Calculated properties

At the r²SCAN+rVV10 level, an Al atom (bonded to 9 Cu of the surface) of the adsorbed product of the step AlMe* → Al* + Me* (earlier: AlMe3 monomer dissociates at its bond to Me, then the fragment gives Me to the face) on pristine copper (111) substrate (adsorbate coverage of 1.14 per nm²) (remark: the product may have lower forms) shows a shortest bond length Al-Cu (to the surface) of 2.48 Å, a longest bond length Al-Cu (to the surface) of 2.67 Å and a height above the adsorbate-free surface's top heavy atom of 0.2 Å.